With TASK, we obtain for H interstitial defect in the vicinity of the orthorhombic HfO2(100)/a-Al2O3 interface (site 6.3 Å deep in the orthorhombic HfO2 from interface 2, bound to 1 O (charge +1) or to 2 Hf (charge -1)) (remark: one site in one model; a metastable level in HSE06; the H stays a proton, with its electrons on the stack's own atoms; the same calculation in HSE06 missed its lab check) a transition level above valence band of orthorhombic HfO2 (0/-1) of 1.71 eV.